Q: What does r2SCAN give for dimolybdenum phosphide (space group P2_1/m, No. 11)?
A: The spectral reflectance R(λ) at 450 nm is 57 %, the spectral reflectance R(λ) at 550 nm is 58 %, the spectral reflectance R(λ) at 633 nm is 59 % and the spectral reflectance R(λ) at 650 nm is 59 %.